Simulation summary

Au$_4$MgBa$_2$Ge$_3$ [P-4m2, no. 115], $\mathrm{Au_{Ge}}$ (q = 0) defect (4-fold site), 30-atom cell, from the pure elements | r2SCAN | E$_f$: 0.24 eV
AlNi$_2$Mg(110) surface [P4/mmm, no. 123], 8.1 Å film | PBEsol | vacuum work function: 4.34 eV
SrCaHgP2 [Cmc21] | MACE-MPA-0 (machine-learned potential) | min. optical phonon freq. at Γ (imag. as negative): 46.31 1/cm
Al$_2$BaS$_2$Se$_2$ [Cccm, no. 66], $\mathrm{As_{Se}}$ defect, 6.25% As | r²SCAN+D3(BJ) | total spin magnetic moment of the cell: 1 Bohr magnetons | maximum site-projected spin moment: 0.416 Bohr magnetons
Sc$_2$SiS, (11-20) slab, about 7 Å thick ({110} on the underlying cubic axes) | HSE06 | D(E) averaged from about 0.2 eV below to about 0.2 eV above E$_F$: 0.321 states/eV per atom
Al$_2$CdZnAg$_4$Te$_8$ [C2, no. 5] | optB88-vdW (remark: doubtful: it includes the strain energy of another functional's geometry) | energy relative to the composition-weighted average of Ag$_2$ZnAlTe$_4$ and Ag$_2$CdAlTe$_4$ in their I-4 forms: 1.139 meV per atom
ordered Cs₀.₅Rb₀.₅MgSb [P4mm] | DD-RSH-CAM | calculated max. energy gap near E$_F$: 1.748 eV | calculated energy gap between occupied and unoccupied states: 1.748 eV
BaSr3Cu2 [C2/m], (110) surface, 4.2 Å film | r2SCAN | D(E) averaged from about 0.2 eV below to about 0.2 eV above E$_F$: 0.842 states/eV per atom
Al$_4$Cu$_3$Co [P4/mmm, no. 123], $\mathrm{Zn_{Al}}$ defect (next to 6 Al and 8 Cu), 1 in 16 | r2SCAN | lattice parameter a: 2.905 Å | cell length c: 11.84 Å | mean distance between the dopant and its 14 nearest neighbours: 2.726 Å | relative change in mean atomic volume: -0.177 %
Pt$_2$Cd$_2$SiGe [Pmc2$_1$, no. 26] | HSE06 | D(E) averaged from about 0.4 eV below to about 0.4 eV above E$_F$: 0.245 states/eV per atom
Mo4C3Si [Pmm2], B substituting for C (site 2 of 3), 8.33% B | HSE06 | D(E) averaged from about 0.4 eV below to about 0.4 eV above E$_F$: 0.303 states/eV per atom
CuNi$_2$Ru(110) surface [P4/mmm, no. 123], 5.4 Å film | BEEF-vdW (remark: doubtful: it includes the strain energy of another functional's geometry) | specific surface energy: 2.24 J m-2
Ge$_3$S$_2$I$_2$ [C2/m, no. 12], two-dimensional (2D) nanosheet, 2 layers | r2SCAN | conduction band minimum below the vacuum level: 4.02 eV
Nb$_5$Ta$_3$(110) surface [P4/mmm, no. 123], 6.9 Å film | PBEsol | specific surface energy: 2.41 J m-2
Zr2TiNbN4 [P-6m2] | PBEsol | ΔE$_f$: -1.69 eV/atom
Rb$_3$CsOBr$_2$ [Immm, no. 71] | PBEsol (remark: doubtful: the cell and its end members may not have kept one structure) | energy relative to the composition-weighted average of Rb$_4$OBr$_2$ and Cs$_4$OBr$_2$ in their I4/mmm forms: 18.79 meV per atom
Ti2Pd2AlSb [I-42d], (110) surface, 6.4 Å film | PBEsol | specific surface energy: 1.80 J m-2
YLaO$_4$(010) surface [Cm, no. 8], 4.0 Å film | EV93 | conduction band minimum below the vacuum level: 1.41 eV
Ga$_2$PtZr(001) surface [Pnma, no. 62], 19.7 Å film | PBEsol | D(E) averaged from about 0.2 eV below to about 0.2 eV above E$_F$: 0.387 states/eV per atom
Au$_3$Ba$_6$AsP$_2$ [Immm, no. 71] | PET-OMat-S+D3(BJ) (machine-learned potential) | polycrystalline shear wave velocity: 1.746 km/s | elastic Debye temperature θ$_D$: 185.3 K
La2YSnN [P2/m] | mBEEF | D(E) averaged from about 0.4 eV below to about 0.4 eV above E$_F$: 0.733 states/eV per atom
RuPS(001) surface [P2$_1$/c, no. 14], 10.8 Å film | HISS | IP: 5.79 eV
Mg4Pd3In [P4/mmm] | PET-OMat-S (machine-learned potential) (remark: doubtful: it relaxed to a cell whose proportions differ from the given one's by over 8%) | ΔE$_f$: -0.56 eV/atom
LuHOSe(010) surface [P2$_1$/m, no. 11], 7.8 Å film | r2SCAN | specific surface energy: 0.69 J m-2
ZnAu$_2$MgBa(100) surface [I-4m2, no. 119], 4.3 Å film | LDA | vacuum work function: 2.45 eV
Ni$_5$Pt$_2$Fe$_5$ [C2/m, no. 12] | MACE-MPA-0 (machine-learned potential) | incompressibility: 198 GPa
orthorhombic Al$_6$Mn, $\mathrm{Cd_{Mn}}$ defect, 1 in 6 | LDA (remark: doubtful: it includes the strain energy of another functional's geometry) | ΔE$_{sub}$: 3.09 eV
ZrTeS$_4$ [P2/m, no. 10], two-dimensional (2D) nanosheet, 4 layers | EV93 | IP: 5.57 eV
ZnSrBaAs$_2$ [Cmc2$_1$, no. 36], $\mathrm{Ga_{Zn}}$ defect, 1 in 6 | HSE06 | calculated max. energy gap near E$_F$: 0.898 eV | calculated energy gap between occupied and unoccupied states: 0.000 eV
Zn$_4$CuIr$_3$(100) surface [I4/mmm, no. 139], 6.3 Å film | r2SCAN (remark: doubtful) | D(E) averaged from about 0.2 eV below to about 0.2 eV above E$_F$: 0.440 states/eV per atom
AlCuRhHf [F-43m, no. 216] | PBEsol | min. optical phonon freq. at Γ (imag. as negative): 112.2 1/cm
K5LiSb2 [R-3m], (10-10) surface, 5.1 Å film | HSE06 (remark: doubtful: it includes the strain energy of another functional's geometry) | specific surface energy: 0.24 J m-2